| compound | space group | system | theory | remark | result |
|---|---|---|---|---|---|
| AsAuC2Ti4 | P-6m2, hexagonal | - | vdW-DF-cx | - | N(E) within ~0.4 eV of EF 0.656 states/eV per atom |
| Zr4AsN2S | P-6m2 | (11-20) surface, 5.1 Å film | hybrid DFT (HSE06) | doubtful: it includes the strain energy of another functional's geometry | surface energy σ 1.65 J m⁻² |